Relaxed structures from a DFT study of an adlayer of acac on Al-terminated Ni2Al3(10-11)

They can include metastable forms and reference structures, such as a clean host or a free molecule. Learned potentials proposed many of the starting structures, and made any amorphous part.

A slab (Al60C20H28Ni30O8), relaxed in rev-vdW-DF2 with the first 50 atoms held:
146
Lattice="11.7163 0 0 -5.5533 10.3166 0 0 0 30" pbc="T T F"
Al 5.361 1.13 6
Al 1.908 3.193 6
Al -1.546 5.256 6
Al 6.716 7.32 6
Al 3.262 9.383 6
Al 2.685 0.572 6.107
Al 8.154 1.882 6.054
Al -0.769 2.635 6.107
Al 4.7 3.946 6.054
Al 7.493 4.698 6.107
Al 1.246 6.009 6.054
Al 4.039 6.762 6.107
Al -2.208 8.072 6.054
Al 0.585 8.825 6.107
Al 6.055 10.136 6.054
Ni 9.837 0.777 7.418
Ni 6.383 2.841 7.418
Ni 2.929 4.904 7.418
Ni -0.524 6.967 7.418
Ni -3.978 9.031 7.418
Ni 7.162 0.221 7.528
Ni 3.708 2.284 7.528
Ni 0.254 4.348 7.528
Ni -3.2 6.411 7.528
Ni 5.063 8.474 7.528
Al 2.598 0.427 8.839
Al -0.856 2.49 8.839
Al 7.407 4.553 8.839
Al 3.953 6.617 8.839
Al 0.499 8.68 8.839
Al 5.391 1.179 8.892
Al 8.184 1.932 8.946
Al 1.937 3.243 8.892
Al 4.73 3.995 8.946
Al -1.517 5.306 8.892
Al 1.276 6.059 8.946
Al 6.746 7.369 8.892
Al -2.178 8.122 8.946
Al 3.292 9.433 8.892
Al 6.085 10.185 8.946
Ni 7.074 0.074 10.257
Ni 3.62 2.138 10.257
Ni 0.166 4.201 10.257
Ni -3.287 6.264 10.257
Ni 4.975 8.328 10.257
Ni 0.945 1.582 10.366
Ni 9.207 3.645 10.366
Ni 5.753 5.708 10.366
Ni 2.299 7.771 10.366
Ni -1.155 9.835 10.366
Al 1.225 5.932 11.642
Al 5.96 10.041 11.639
Al 2.625 0.437 11.666
Al 5.433 1.244 11.742
Al 8.079 1.796 11.684
Al -0.878 2.485 11.658
Al 4.651 3.86 11.689
Al 7.418 4.611 11.737
Al -1.482 5.359 11.73
Al 6.783 7.409 11.728
Al -2.271 7.982 11.685
Al 1.979 3.299 11.752
Al 3.98 6.659 11.763
Al 0.534 8.707 11.758
Al 3.287 9.484 11.774
Ni 0.866 1.416 13.028
Ni -3.982 9.125 13.127
Ni 9.834 0.845 13.229
Ni 6.422 2.954 13.219
Ni 9.078 3.498 13.166
Ni 5.635 5.574 13.188
Ni -0.506 7.018 13.241
Ni 2.255 7.613 13.23
Ni -1.233 9.646 13.236
Ni 3.038 4.937 13.3
Al 2.582 0.4 14.412
Al 5.217 1.22 14.408
Al -0.787 2.578 14.368
Al 1.758 3.166 14.412
Al -1.366 5.115 14.416
Al 1.179 5.792 14.369
Al 6.473 7.487 14.357
Al 3.537 9.259 14.482
Al 6.02 10.134 14.537
Al 8.065 1.792 14.647
Al 7.421 4.634 14.568
Al -2.279 7.952 14.64
Al 0.598 8.658 14.615
Al 4.71 3.86 14.672
Al 3.932 6.607 14.835
O -3.736 7.09 15.403
O 6.645 0.843 15.468
O 4.097 2.299 15.542
C 2.667 2.251 16.03
C 8.113 5.801 16.139
C 1.293 9.864 16.146
O 0.15 0.392 16.306
O 5.151 4.564 16.315
O -1.366 7.776 16.335
O 8.86 1.819 16.38
C -2.134 5.529 16.417
C 2.499 0.817 16.509
C 2.802 9.803 16.464
O 3.532 6.701 16.701
C -1.262 6.56 16.808
C 1.31 0.182 16.872
H -1.984 4.569 16.928
C 8.953 0.676 16.985
H 2.563 4.207 17.021
H 3.358 0.493 17.108
H 0.861 6.597 17.123
H 3.029 8.921 17.066
C 2.404 3.144 17.239
H -0.557 9.994 17.292
H 6.444 6.423 17.388
H 1.335 3.017 17.483
C 7.465 6.04 17.491
C 0.523 9.899 17.46
C 5.108 4.356 17.592
C -0.057 6.274 17.649
H 6.773 3.009 17.675
H 6.77 8.671 17.741
H 5.198 2.246 17.818
H 0.026 5.207 17.895
C 3.742 6.386 17.947
H 0.671 8.959 18.008
C -4.225 9.468 17.961
H 6.424 0.412 18.101
H 2.988 2.854 18.132
C 5.775 3.131 18.128
H 7.443 5.119 18.089
H 8.062 6.777 18.053
H -3.223 9.044 18.105
C 9.725 0.682 18.269
H 10.463 1.495 18.278
C 4.463 5.278 18.413
H 4.673 10.038 18.438
H -0.119 6.854 18.586
H 2.203 7.727 18.667
H -4.531 9.954 18.905
C 3.161 7.306 18.991
H 9.011 0.842 19.098
H 5.856 3.148 19.223
H 3.845 8.153 19.173
H 4.502 5.123 19.491
H 3.024 6.782 19.947

A slab (Al60C25H35Ni30O10), relaxed in rev-vdW-DF2 with the first 50 atoms held:
160
Lattice="11.7163 0 0 -5.5533 10.3166 0 0 0 30" pbc="T T F"
Al 5.361 1.13 6
Al 1.908 3.193 6
Al -1.546 5.256 6
Al 6.716 7.32 6
Al 3.262 9.383 6
Al 2.685 0.572 6.107
Al 8.154 1.882 6.054
Al -0.769 2.635 6.107
Al 4.7 3.946 6.054
Al 7.493 4.698 6.107
Al 1.246 6.009 6.054
Al 4.039 6.762 6.107
Al -2.208 8.072 6.054
Al 0.585 8.825 6.107
Al 6.055 10.136 6.054
Ni 9.837 0.777 7.418
Ni 6.383 2.841 7.418
Ni 2.929 4.904 7.418
Ni -0.524 6.967 7.418
Ni -3.978 9.031 7.418
Ni 7.162 0.221 7.528
Ni 3.708 2.284 7.528
Ni 0.254 4.348 7.528
Ni -3.2 6.411 7.528
Ni 5.063 8.474 7.528
Al 2.598 0.427 8.839
Al -0.856 2.49 8.839
Al 7.407 4.553 8.839
Al 3.953 6.617 8.839
Al 0.499 8.68 8.839
Al 5.391 1.179 8.892
Al 8.184 1.932 8.946
Al 1.937 3.243 8.892
Al 4.73 3.995 8.946
Al -1.517 5.306 8.892
Al 1.276 6.059 8.946
Al 6.746 7.369 8.892
Al -2.178 8.122 8.946
Al 3.292 9.433 8.892
Al 6.085 10.185 8.946
Ni 7.074 0.074 10.257
Ni 3.62 2.138 10.257
Ni 0.166 4.201 10.257
Ni -3.287 6.264 10.257
Ni 4.975 8.328 10.257
Ni 0.945 1.582 10.366
Ni 9.207 3.645 10.366
Ni 5.753 5.708 10.366
Ni 2.299 7.771 10.366
Ni -1.155 9.835 10.366
Al 8.07 1.8 11.643
Al 3.336 9.506 11.639
Al 6.022 10.027 11.639
Al 5.407 1.256 11.748
Al -0.838 2.524 11.708
Al 2.009 3.314 11.684
Al 4.668 3.883 11.689
Al -1.489 5.403 11.684
Al 1.193 5.926 11.691
Al 3.972 6.667 11.742
Al 6.806 7.426 11.741
Al -2.246 8.013 11.694
Al 2.63 0.506 11.774
Al 7.461 4.616 11.772
Al 0.533 8.726 11.751
Ni 0.769 1.366 13.143
Ni 9.864 0.832 13.156
Ni 6.432 2.94 13.249
Ni 9.095 3.385 13.153
Ni 5.714 5.6 13.221
Ni 2.177 7.573 13.235
Ni -3.909 9.124 13.248
Ni -1.239 9.744 13.229
Ni 2.955 5.054 13.28
Ni -0.409 7.067 13.286
Al 1.653 3.314 14.232
Al -1.333 5.099 14.235
Al 3.252 9.397 14.204
Al 5.416 1.132 14.447
Al 6.702 7.372 14.44
Al 8.014 1.627 14.523
Al 4.634 3.904 14.492
Al -2.216 7.991 14.509
Al 5.894 9.9 14.496
Al -0.902 2.418 14.587
Al 4.051 6.838 14.579
Al 0.642 8.876 14.619
Al 2.572 0.54 14.672
Al 7.515 4.579 14.662
Al 1.206 5.952 14.779
O 2.613 2.298 15.437
O -2.689 5.454 15.439
H 0.059 4.076 15.917
C 3.84 2.826 16.043
C -2.82 6.782 16.056
O 7.889 1.71 16.344
O 6.197 9.945 16.297
C 4.723 1.592 16.371
O 6.784 4.662 16.438
C 7.395 6.953 16.39
O 4.329 7.23 16.366
O -1.121 2.111 16.458
O 0.753 9.058 16.461
O -2.557 10.295 16.477
O 1.213 5.951 16.768
H 5.557 1.955 16.979
C 0.032 3.998 17.009
H 3.06 4.592 17.017
H 7.292 7.854 17.005
C 3.924 0.627 17.081
C 6.869 5.792 17.051
H -0.911 6.838 17.053
C 3.484 3.617 17.287
C -1.975 6.826 17.311
C -0.667 2.872 17.407
C 5.96 9.694 17.526
C 7.692 1.429 17.572
C 0.704 5.05 17.58
C 4.275 7.744 17.555
C 1.121 9.357 17.667
H 2.756 3.089 17.932
H 4.402 3.799 17.866
H -2.196 7.756 17.858
H -2.17 5.963 17.98
C 7.337 0.184 18.132
H 1.205 0.883 18.148
H 8.32 3.412 18.136
H 2.474 6.847 18.075
C 4.971 8.846 18.054
H 0.582 7.415 18.344
C 7.699 2.599 18.527
C 6.556 5.802 18.517
C 3.454 6.979 18.534
C -4.776 10.26 18.515
C 4 0.517 18.575
H 6.67 2.988 18.597
H -3.947 9.54 18.606
H 3.868 5.97 18.673
C 0.632 8.422 18.744
C -0.946 2.495 18.831
H 5.804 5.055 18.797
H 5.015 0.711 18.94
H 10.187 1.568 18.872
H 6.263 6.8 18.861
H 3.351 1.314 18.982
H 7.495 5.539 19.04
H -0.387 8.694 19.048
H -1.933 9.878 18.953
C 0.823 5.16 19.081
H 4.85 8.961 19.134
H 7.408 0.193 19.223
H -1.494 3.3 19.342
H -0.007 2.353 19.385
H 1.578 5.866 19.424
H 0.336 0.069 19.512
H 8.013 2.312 19.539
H 1.062 4.172 19.499
H -0.149 5.465 19.506
H 3.375 7.476 19.509
H 1.267 8.453 19.639

A slab (Al60C25H35Ni30O10), relaxed in rev-vdW-DF2 with the first 50 atoms held:
160
Lattice="11.7163 0 0 -5.5533 10.3166 0 0 0 30" pbc="T T F"
Al 5.361 1.13 6
Al 1.908 3.193 6
Al -1.546 5.256 6
Al 6.716 7.32 6
Al 3.262 9.383 6
Al 2.685 0.572 6.107
Al 8.154 1.882 6.054
Al -0.769 2.635 6.107
Al 4.7 3.946 6.054
Al 7.493 4.698 6.107
Al 1.246 6.009 6.054
Al 4.039 6.762 6.107
Al -2.208 8.072 6.054
Al 0.585 8.825 6.107
Al 6.055 10.136 6.054
Ni 9.837 0.777 7.418
Ni 6.383 2.841 7.418
Ni 2.929 4.904 7.418
Ni -0.524 6.967 7.418
Ni -3.978 9.031 7.418
Ni 7.162 0.221 7.528
Ni 3.708 2.284 7.528
Ni 0.254 4.348 7.528
Ni -3.2 6.411 7.528
Ni 5.063 8.474 7.528
Al 2.598 0.427 8.839
Al -0.856 2.49 8.839
Al 7.407 4.553 8.839
Al 3.953 6.617 8.839
Al 0.499 8.68 8.839
Al 5.391 1.179 8.892
Al 8.184 1.932 8.946
Al 1.937 3.243 8.892
Al 4.73 3.995 8.946
Al -1.517 5.306 8.892
Al 1.276 6.059 8.946
Al 6.746 7.369 8.892
Al -2.178 8.122 8.946
Al 3.292 9.433 8.892
Al 6.085 10.185 8.946
Ni 7.074 0.074 10.257
Ni 3.62 2.138 10.257
Ni 0.166 4.201 10.257
Ni -3.287 6.264 10.257
Ni 4.975 8.328 10.257
Ni 0.945 1.582 10.366
Ni 9.207 3.645 10.366
Ni 5.753 5.708 10.366
Ni 2.299 7.771 10.366
Ni -1.155 9.835 10.366
Al 4.71 3.865 11.59
Al 0.471 8.632 11.639
Al 5.987 10.072 11.56
Al 2.612 0.478 11.739
Al 8.087 1.804 11.686
Al 1.978 3.292 11.697
Al 1.188 5.877 11.704
Al 3.961 6.626 11.663
Al -2.255 7.971 11.684
Al 5.431 1.229 11.818
Al -0.846 2.545 11.785
Al 7.462 4.599 11.753
Al -1.486 5.33 11.815
Al 6.753 7.425 11.774
Al 3.297 9.46 11.777
Ni 0.783 1.377 13.137
Ni 3.034 4.962 13.092
Ni 9.782 0.843 13.213
Ni 6.466 2.944 13.232
Ni 9.124 3.494 13.243
Ni 5.74 5.624 13.17
Ni 2.18 7.569 13.161
Ni -3.933 9.055 13.152
Ni -1.231 9.753 13.157
Ni -0.457 6.958 13.3
Al 5.842 9.822 14.178
Al 2.038 3.056 14.296
Al 4.673 3.875 14.289
Al 0.525 8.763 14.305
Al 4.088 6.785 14.37
Al 3.136 9.399 14.511
Al 2.52 0.293 14.597
Al -1.718 5.36 14.58
Al 6.982 7.203 14.587
Al -2.229 8.02 14.586
Al 5.361 1.229 14.657
Al 8.16 1.884 14.708
Al -0.901 2.377 14.774
Al 7.408 4.58 14.75
Al 1.422 6.013 14.958
O 4.776 8.49 15.136
O 1.135 4.226 15.33
O 2.718 1.827 15.546
O 6.927 0.894 15.628
O 3.232 6.401 15.968
O -2.593 9.402 16.028
C 0.057 3.609 16.107
C 4.051 1.814 16.24
O 9.343 2.04 16.193
C 5.773 7.997 16.238
C 2.026 9.989 16.198
H 3.938 4.023 16.295
H -4.981 9.996 16.3
H 0.114 8.828 16.373
C -0.973 4.728 16.466
O 7.268 4.192 16.571
O 0.707 6.35 16.7
C 4.297 3.161 16.901
H -1.789 4.256 17.027
C 0.997 9.177 16.955
C 6.261 9.247 16.964
H 5.364 3.284 17.111
H 7.374 6.796 17.142
C -0.255 5.703 17.238
C 3.851 6.575 17.181
C -2.053 9.868 17.21
C 8.529 0.087 17.253
C 4.007 0.792 17.305
C 9.243 1.223 17.289
H 1.018 1.977 17.254
H -2.726 6.186 17.311
C 5.033 7.218 17.264
C 0.72 3.029 17.367
H 1.474 8.276 17.35
H 5.428 9.735 17.489
H 1.641 3.589 17.586
C 7.469 4.745 17.745
H -4.681 8.969 17.689
C 7.994 6.146 17.766
H 0.591 9.791 17.772
H 3.744 3.247 17.853
H -1.638 7.932 17.983
H 0.067 3.114 18.237
H 2.652 5.106 18.21
H 2.96 9.803 18.166
H 4.478 1.067 18.251
H 5.458 7.28 18.269
C -2.021 8.898 18.337
C 3.152 6.063 18.402
O 6.554 1.905 18.54
C 9.863 1.653 18.586
H 10.929 1.396 18.655
H 9.751 2.737 18.728
C -0.42 5.864 18.723
H 2.379 6.769 18.743
H 8.037 6.547 18.786
H -3.018 8.708 18.764
C 7.262 4.144 18.977
H -1.438 5.635 19.06
H -0.103 6.855 19.072
H -1.371 9.267 19.143
H 0.251 5.12 19.191
H 3.879 5.926 19.215
C 6.85 2.806 19.335
H 9.342 1.153 19.413
H 7.479 4.792 19.829
C 6.783 2.529 20.836
H 6.682 1.45 21.004
H 5.905 3.038 21.268
H 7.67 2.909 21.365

A slab (Al60C25H35Ni30O10), relaxed in rev-vdW-DF2 with the first 50 atoms held:
160
Lattice="11.7163 0 0 -5.5533 10.3166 0 0 0 30" pbc="T T F"
Al 5.361 1.13 6
Al 1.908 3.193 6
Al -1.546 5.256 6
Al 6.716 7.32 6
Al 3.262 9.383 6
Al 2.685 0.572 6.107
Al 8.154 1.882 6.054
Al -0.769 2.635 6.107
Al 4.7 3.946 6.054
Al 7.493 4.698 6.107
Al 1.246 6.009 6.054
Al 4.039 6.762 6.107
Al -2.208 8.072 6.054
Al 0.585 8.825 6.107
Al 6.055 10.136 6.054
Ni 9.837 0.777 7.418
Ni 6.383 2.841 7.418
Ni 2.929 4.904 7.418
Ni -0.524 6.967 7.418
Ni -3.978 9.031 7.418
Ni 7.162 0.221 7.528
Ni 3.708 2.284 7.528
Ni 0.254 4.348 7.528
Ni -3.2 6.411 7.528
Ni 5.063 8.474 7.528
Al 2.598 0.427 8.839
Al -0.856 2.49 8.839
Al 7.407 4.553 8.839
Al 3.953 6.617 8.839
Al 0.499 8.68 8.839
Al 5.391 1.179 8.892
Al 8.184 1.932 8.946
Al 1.937 3.243 8.892
Al 4.73 3.995 8.946
Al -1.517 5.306 8.892
Al 1.276 6.059 8.946
Al 6.746 7.369 8.892
Al -2.178 8.122 8.946
Al 3.292 9.433 8.892
Al 6.085 10.185 8.946
Ni 7.074 0.074 10.257
Ni 3.62 2.138 10.257
Ni 0.166 4.201 10.257
Ni -3.287 6.264 10.257
Ni 4.975 8.328 10.257
Ni 0.945 1.582 10.366
Ni 9.207 3.645 10.366
Ni 5.753 5.708 10.366
Ni 2.299 7.771 10.366
Ni -1.155 9.835 10.366
Al 4.705 3.86 11.587
Al 5.995 10.062 11.554
Al 2.63 0.477 11.736
Al 8.072 1.8 11.694
Al -0.878 2.524 11.74
Al 1.974 3.299 11.686
Al 7.46 4.591 11.747
Al 1.177 5.892 11.7
Al 3.958 6.619 11.651
Al -2.232 7.969 11.692
Al 0.492 8.676 11.702
Al 5.427 1.22 11.826
Al -1.479 5.33 11.838
Al 6.762 7.425 11.774
Al 3.296 9.457 11.788
Ni 0.793 1.404 13.08
Ni 3.008 4.96 13.088
Ni 5.744 5.608 13.145
Ni 2.199 7.575 13.13
Ni -3.904 9.061 13.149
Ni 6.451 2.943 13.235
Ni -1.227 9.755 13.188
Ni 9.758 0.84 13.261
Ni 9.088 3.483 13.261
Ni -0.429 6.996 13.344
Al 5.886 9.835 14.162
Al 1.995 3.107 14.299
Al 4.653 3.893 14.282
Al 4.073 6.761 14.333
Al 0.613 8.794 14.42
Al -0.822 2.477 14.547
Al 2.502 0.312 14.61
Al 5.215 1.274 14.64
Al -1.788 5.415 14.582
Al 7.038 7.176 14.552
Al -2.19 8.079 14.632
Al 3.232 9.388 14.555
Al 8.099 1.841 14.769
Al 7.376 4.558 14.757
Al 1.385 6.013 14.965
O 4.866 8.388 15.047
O 1.104 4.224 15.414
O 2.606 1.868 15.54
O 6.718 0.861 15.605
O 3.163 6.445 15.927
C -0.06 3.609 16.086
O -2.671 9.47 16.097
C 1.462 9.82 16.053
H 3.879 4.097 16.235
C 5.805 7.902 16.179
C 3.923 1.879 16.264
H -5.03 9.934 16.283
O 8.956 1.886 16.448
C -1.038 4.753 16.463
O 7.195 4.237 16.578
C 2.9 9.879 16.615
O 0.636 6.403 16.682
C 4.162 3.243 16.888
H -0.376 9.026 16.934
C 6.239 9.152 16.928
H -1.855 4.29 17.033
C 8.961 0.773 17.125
C 3.822 6.542 17.128
H 7.403 6.814 17.117
H 0.894 1.944 17.176
H 5.216 3.339 17.173
C -0.322 5.749 17.218
C 5.044 7.108 17.189
C 0.627 9.345 17.235
H 3.1 9.016 17.257
C -2.264 9.997 17.307
C 3.802 0.92 17.379
C 0.437 2.925 17.362
H -2.72 6.192 17.366
H 5.399 9.59 17.469
H 1.119 8.458 17.649
C 7.443 4.77 17.748
H -4.698 8.892 17.651
H 3.536 3.379 17.787
C 7.982 6.166 17.778
H 1.205 3.542 17.863
H 0.57 10.139 17.995
H -0.404 2.808 18.056
H 2.522 5.159 18.149
H 5.496 7.116 18.184
H -2.041 8.08 18.227
H 4.192 1.243 18.346
C 3.099 6.069 18.35
C 9.574 0.841 18.498
H 10.661 0.996 18.469
O 6.501 1.946 18.471
C -2.33 9.101 18.502
C -0.511 5.956 18.695
H 2.385 6.833 18.699
H 7.988 6.577 18.795
H 9.138 1.71 19.01
C 7.26 4.148 18.976
H -0.315 6.994 18.997
H -3.334 9.046 18.952
H -1.489 5.617 19.053
H 3.803 10.252 19.079
H 0.25 5.324 19.188
H 3.817 5.869 19.157
C 6.812 2.817 19.296
H -1.641 9.468 19.277
H 7.501 4.774 19.838
C 6.71 2.496 20.786
H 6.673 1.408 20.922
H 5.779 2.929 21.188
H 7.543 2.92 21.365

A slab (Al60C30H42Ni30O12), relaxed in rev-vdW-DF2 with the first 50 atoms held:
174
Lattice="11.7163 0 0 -5.5533 10.3166 0 0 0 30" pbc="T T F"
Al 5.361 1.13 6
Al 1.908 3.193 6
Al -1.546 5.256 6
Al 6.716 7.32 6
Al 3.262 9.383 6
Al 2.685 0.572 6.107
Al 8.154 1.882 6.054
Al -0.769 2.635 6.107
Al 4.7 3.946 6.054
Al 7.493 4.698 6.107
Al 1.246 6.009 6.054
Al 4.039 6.762 6.107
Al -2.208 8.072 6.054
Al 0.585 8.825 6.107
Al 6.055 10.136 6.054
Ni 9.837 0.777 7.418
Ni 6.383 2.841 7.418
Ni 2.929 4.904 7.418
Ni -0.524 6.967 7.418
Ni -3.978 9.031 7.418
Ni 7.162 0.221 7.528
Ni 3.708 2.284 7.528
Ni 0.254 4.348 7.528
Ni -3.2 6.411 7.528
Ni 5.063 8.474 7.528
Al 2.598 0.427 8.839
Al -0.856 2.49 8.839
Al 7.407 4.553 8.839
Al 3.953 6.617 8.839
Al 0.499 8.68 8.839
Al 5.391 1.179 8.892
Al 8.184 1.932 8.946
Al 1.937 3.243 8.892
Al 4.73 3.995 8.946
Al -1.517 5.306 8.892
Al 1.276 6.059 8.946
Al 6.746 7.369 8.892
Al -2.178 8.122 8.946
Al 3.292 9.433 8.892
Al 6.085 10.185 8.946
Ni 7.074 0.074 10.257
Ni 3.62 2.138 10.257
Ni 0.166 4.201 10.257
Ni -3.287 6.264 10.257
Ni 4.975 8.328 10.257
Ni 0.945 1.582 10.366
Ni 9.207 3.645 10.366
Ni 5.753 5.708 10.366
Ni 2.299 7.771 10.366
Ni -1.155 9.835 10.366
Al 2.022 3.372 11.617
Al 1.155 5.962 11.604
Al -2.242 7.988 11.631
Al 8.128 1.752 11.675
Al 4.701 3.849 11.654
Al 7.444 4.589 11.731
Al 3.974 6.637 11.701
Al 6.805 7.436 11.713
Al 3.372 9.492 11.681
Al 5.996 10.088 11.674
Al 2.599 0.509 11.77
Al 5.405 1.243 11.762
Al -1.538 5.325 11.825
Al 0.541 8.776 11.793
Al -0.8 2.569 11.851
Ni 9.065 3.422 13.106
Ni 2.192 7.603 13.098
Ni 6.526 2.862 13.208
Ni 3.045 4.987 13.207
Ni 5.706 5.57 13.164
Ni -0.485 7.025 13.173
Ni -3.993 9.147 13.193
Ni -1.267 9.705 13.15
Ni 9.88 0.918 13.447
Ni 0.727 1.353 13.36
Al 1.902 3.204 14.208
Al 2.914 9.534 14.215
Al 1.185 5.805 14.348
Al -2.306 7.958 14.337
Al 5.642 0.842 14.412
Al 4.773 3.802 14.415
Al 6.65 7.327 14.386
Al -1.337 4.909 14.489
Al 5.734 9.691 14.549
Al 2.623 0.502 14.619
Al 7.523 4.627 14.591
Al 4.009 6.901 14.553
Al 8.099 1.822 14.796
Al 0.552 8.249 14.957
Al -0.455 2.05 15.373
O 2.892 2.245 15.377
O -2.767 5.574 15.424
C 4.201 2.621 15.943
C -3.006 6.914 15.919
O -1.363 3.545 15.979
O 1.124 6.747 16.045
C 4.845 1.256 16.26
H 2.694 4.815 16.269
C 0.659 5.411 16.297
C 7.233 6.916 16.349
O 6.773 4.6 16.356
O 4.002 6.884 16.397
O 5.922 9.596 16.383
O -2.678 10.252 16.381
O 0.814 9.272 16.451
O 7.788 1.809 16.674
H 1.545 3.491 16.677
C 1.775 4.553 16.793
H 5.689 1.449 16.913
H -1.128 7.457 16.894
C 3.897 0.438 16.977
C 6.781 5.726 16.986
H 7.081 7.78 16.981
O 0.336 1.889 17.126
H 4.207 4.481 17.11
C -2.197 7.374 17.116
C -1.295 4.269 17.168
C 4.188 3.398 17.251
C -0.409 5.248 17.261
H -2.562 8.383 17.322
H 9.841 0.725 17.379
C 3.996 7.357 17.61
C 5.806 9.184 17.589
H 8.478 3.706 17.719
C 1.146 9.292 17.712
C 7.416 1.405 17.84
H 5.12 3.151 17.758
H 3.365 3.12 17.915
H 1.925 4.669 17.873
H -2.338 6.783 18.036
C 4.757 8.403 18.113
C 9.356 4.141 18.184
H -0.393 5.825 18.187
H 0.709 7.254 18.161
H -4.149 10.272 18.179
C 7.282 0.074 18.309
C 10.123 1.167 18.337
C -0.248 1.826 18.293
C 6.405 5.719 18.439
H 2.235 6.399 18.371
C 3.934 0.306 18.461
H 9.382 1.918 18.588
H 6.894 3.393 18.55
H -2.609 5.143 18.55
C 0.643 8.225 18.639
C -4.817 9.512 18.58
H 5.617 5 18.678
C 3.266 6.568 18.665
H 3.327 1.153 18.849
H 3.714 5.574 18.794
H 6.119 6.714 18.784
H -4.231 8.603 18.797
H -2.083 9.698 18.824
H 4.943 0.417 18.864
C 7.027 2.389 18.936
H -0.417 8.41 18.862
H 7.298 5.428 19.012
H 10.062 0.414 19.13
H 9.667 3.577 19.071
H 4.708 8.467 19.203
H 7.313 0.009 19.4
H 6.087 2.07 19.408
C 0.155 2.316 19.534
H -5.233 9.844 19.541
O 2.482 2.857 19.616
H 3.286 7.082 19.633
H 1.194 8.224 19.587
H 7.785 2.411 19.736
C 1.328 2.926 20.079
H -0.643 2.215 20.277
H 0.952 4.783 21.079
C 1.127 3.729 21.36
H 0.263 3.396 21.95
H 2.039 3.693 21.969
